Simulation summary

PBE gives tetragonal CdF4Pb in No. 123 (remark: doubtful: the cell and its end members may not have kept one structure) an E_mix (ref. PbF2 and CdF2, both Fm-3m) of 15.94 meV atom⁻¹.